Compound & Case & Theory & Remark & Result \\
\hline
freestanding (101)-oriented tetragonal ZrO$_{2}$ (P42/nmc) thin film with a thickness of 5 cation layers & indexed on a 3.6 × 3.6 × 5.2 Å cell, at -1.5% biaxial strain, bare & one-shot HSE06 on r2SCAN+rVV10 orbitals and geometries & not checked against measurements; the k-mesh can miss a band edge & electron affinity (from the bulk band edge, mean of both faces) 2.61 eV \\
a free-standing (101) film of 8 cation layers cut from polar orthorhombic (Pca21) HfO2 & polar axis c, with 1 × (O replaced by N on the positive face and O replaced by F on the negative face) per 36 Å² cell & HSE06 on r2SCAN+rVV10 geometries & not checked against measurements; the k-mesh can miss a band edge & electron affinity (from the bulk band edge, polarization's positive face) 1.52 eV; electron affinity (from the bulk band edge, polarization's negative face) 2.25 eV \\
free-standing Hf$_{0.5}$Zr$_{0.5}$O$_{2}$ slab (parent phase: monoclinic P21/c, orientation: (011), cation layers: 8) & Hf and Zr in alternate planes, in-plane lattice relaxed, with areas as cut, bare & one-shot HSE06 on r2SCAN+rVV10 orbitals and geometries & not checked against measurements; the k-mesh can miss a band edge & electron affinity (from the bulk band edge, mean of both faces) 1.71 eV \\
free-standing Al$_{2}$O$_{3}$(100) (θ parent phase, C2/m, thickness of 4 cation layers) & indexed on a 11.8 × 2.9 × 5.6 Å cell, bare & r2SCAN+rVV10 & not checked against measurements; the k-mesh can miss a band edge & electron affinity (from the bulk band edge, mean of both faces) 1.49 eV \\
unsupported 6-cation-layer slab model of the brookite TiO$_{2}$ (100) surface & indexed on a 9.2 × 5.4 × 5.1 Å cell, at +2% biaxial strain, bare & r2SCAN+rVV10 & not checked against measurements; the k-mesh can miss a band edge & electron affinity (from the bulk band edge, mean of both faces) 5.38 eV \\